Simulation summary

amorphous Ga-Zn-O with Ga:Zn = 5:1, Ga atom (bonded to 4 O; 3.85 Å from the defect) at an O vacancy (charge +2; the missing O was bonded to 2 Ga and 1 Zn; nearest metals Ga at 2.1 Å, Ga at 2.5 Å, Zn at 2.6 Å, Ga at 2.9 Å and Ga at 3.3 Å); HSE06 on r2SCAN geometries (remark: such values missed their lab check; a learned potential made the glass; includes a lasting rearrangement of the glass); ⁷¹Ga quadrupolar coupling constant C_Q: 27.2 MHz
amorphous La2Si2O7 network, reaction La-O + NH3 → La-NH2 + H-O of one molecule with one La-O bond, at one 2.16 Å bond picked for a low transition state and for a low product, with the attacked La bonded to 6 O, and the leaving O to 3 La at angles of 127° and 138° to the bond; r2SCAN+rVV10 (remark: not checked against measurements; a learned potential made the glass; the search is unsure in glasses with a metal); ΔE(free molecule + empty glass → pre-reaction complex): -1.15 eV
surface reaction CH3CH2I_ads → CH3CHI_ads + H_ads on Ru(0001) with 5.9 × 10¹⁴ cm⁻² of preadsorbed Cl, 1.02 nm² cell; optB88-vdW//rev-vdW-DF2 (remark: the same calculation in rev-vdW-DF2 missed its lab check on clean surfaces' barriers; the barrier may be too high, as the path starts above the reactants' lowest state; the clean surface's value is doubtful); change in apparent activation energy relative to the clean surface, both measured from the gas phase: 0.98 eV
the reaction SiHCl3* → SiHCl2* + Cl* on Si-terminated tetragonal WSi2(112) precovered with 6.4 Br per nm², 1.24 nm² cell; harmonic transition-state theory on optB88-vdW//rev-vdW-DF2 (remark: the same calculation in rev-vdW-DF2 missed its lab check on clean surfaces' barriers; the surface itself rearranges; the layer has a lower arrangement that the search missed; the barrier may be too high, as the path starts above the reactants' lowest state; the layer rearranges into a higher form than its reference, and a lower one may exist); log10 of the forward rate constant in s⁻¹ at 200 °C: -9.7; log10 of the forward rate constant in s⁻¹ at 300 °C: -5.9; log10 of the forward rate constant in s⁻¹ at 400 °C: -3.3
OH-functionalized Si(100)-(2×1) with one OH/H pair on each dimer, identically oriented throughout the row, reaction O-H* + Si2Cl6 → O-Si(SiCl3)Cl2* + HCl (first ligand exchange; SiCl3 = trichlorosilyl), 1.18 nm² cell; r2SCAN+rVV10 (remark: its k-points omit Γ, so the gap may be too wide); slab LUMO energy relative to vacuum after the reaction step (any gaseous product removed): -3.63 eV
amorphous Ga2O3, Ga atom (bonded to 6 O at 1.87 to 2.22 Å), defect-free, quenched sample 8; HSE06 on r2SCAN geometries (remark: such values missed their lab check; a learned potential made the glass); ⁷¹Ga quadrupolar coupling constant C_Q: 9.3 MHz
aqueous cleavage of the Si-Si bond of SiF3-SiH2BH3⁻ (a cluster model of boron-doped silicon) by HF, 3 further explicit waters, etchant at 1 mol/L; r2SCAN-D4/SMD//B3LYP-D4 (remark: this method missed its lab check); relative Gibbs energy of the pre-reactive complex (25 °C, separated reactants as zero): 24.3 kJ/mol; product-complex free energy at 25 °C, referenced to the free reactants: -95.3 kJ/mol
zinc-blende SiGe, pair made of a vacancy on the silicon sublattice and phosphorus on the silicon site (VSi–PSi), an ordered alloy, net spin 1 μB at charge 0 and 2 μB at charge -1; HSE06 (remark: the spin is unsure; the same atoms are lower as another defect; such values missed their lab check); emission FWHM at 0 K for electron capture in charge state 0: 0.09 eV; emission linewidth at 0 K for hole capture by the -1 charge state: 0.05 eV
wurtzite AlN [P63mc], Sc on Al's site next to interstitial N, charge -1, Cs symmetry, local vibrational mode: the 2nd highest of 2, mainly a stretch of Al-N; RPBE at r2SCAN's lattice (remark: may lie within the host's longitudinal optical band); vibrational frequency in the harmonic approximation: 892 cm^-1
rock salt GaN with Li on 8.33% of the cation sites and Si on 16.7% of the cation sites, stress-free, one quasi-random Ga36Si8Li4N48 cell; HSE06 on r2SCAN+rVV10 geometries (remark: the same calculation in r2SCAN+rVV10 missed its lab check); total energy relative to the wurtzite structure: 803.6 meV per formula unit
Ti72B18N10 with an amorphous structure, melt-quenched; PBEsol (remark: a learned potential made the glass); total DOS per atom at the Fermi energy: 0.97 states/(eV atom)
one additional He atom incorporated in an amorphous Ti35Al15N50 matrix, mean over cells; r2SCAN on a learned potential's geometries (remark: a learned potential made the glass; too high, as those sites weren't relaxed in DFT); median site-energy offset above the most stable site, excluding it: 1.77 eV
amorphous Ga-Zn oxide (Ga:Zn = 1:5), O atom (bonded to 1 Ga and 3 Zn; 3.94 Å from the defect) at interstitial H (charge -1; as a hydroxyl; nearest metals Zn at 2.5 Å, Zn at 2.5 Å, Zn at 2.8 Å, Zn at 2.9 Å and Ga at 3.0 Å); LAK on r2SCAN geometries (remark: such values missed their lab check; a learned potential made the glass; metals trap two of the electrons, and in HSE06 such forms are almost never as stable as charge +1; includes a lasting rearrangement of the glass); ¹⁷O quadrupolar coupling constant C_Q: 2.34 MHz
shorted metal-ferroelectric-metal structure of Pca2_1 Hf0.5Zr0.5O2(001) with Ti-terminated TiN(111) as top and bottom electrodes, 8 cation planes thick, ordered alloy, rock-salt TiN strained to fit the film, single domain, polarization counted from cubic fluorite, with Si in place of all the outermost cations at its top interface, at the top electrode; PBEsol on r2SCAN+rVV10 geometries (remark: the same calculation in r2SCAN+rVV10 missed its lab check; an interface reacted; includes any change in the interface's bonding); electron barrier change ΔΦn upon polarization switching (away from the electrode minus toward it): 1.05 eV
MoO2Cl2(a) → MoO2Cl(a) + Cl(a) on Si-terminated Mo3Si(110) predosed to a coverage of 5.9 I atoms/nm², 1.35 nm² cell; harmonic transition-state theory on RPBE//rev-vdW-DF2 (remark: the barrier may be far too high, as the path may not begin at the reactant's lowest pose; the layer rearranges into a higher form than its reference, and a lower one may exist; may be too fast, as any rise to the separated fragments isn't counted; the reactant is unbound in this method, so this means little); log10 of the forward rate constant in s⁻¹ at 200 °C: -2.1; log10 of the forward rate constant in s⁻¹ at 300 °C: 0.5; log10 of the forward rate constant in s⁻¹ at 400 °C: 2.2
α-Al2O3 [R-3c], Zr on Al's site next to interstitial H, charge -1, spin 1/2, about C1 symmetry, nucleus: Zr with 1 H at 1.77 Å and 6 O at 2.07 to 2.22 Å, part of the defect and with the most spin; PBEsol on HSE06 geometries (remark: not checked against measurements); quadrupolar coupling constant of ⁹¹Zr: -48.3 MHz